First-principles data

MgVSiO4 [#74] was studied in r2SCAN+U, where its density equals 4.10 g/cm³ and its energy above competing phases equals 32 meV/atom. Within r2SCAN, Ag4MoO4 [P2/c] (no spin) is found to have a volume of 14.0 Å³ per atom. SnSiF [#2] was studied in r2SCAN+rVV10, where its formation energy equals -1.32 eV per atom. Within r2SCAN, GaO [#194] is found to have a density of 5.47 g/cm³ and a cohesive energy of 4.45 eV/atom.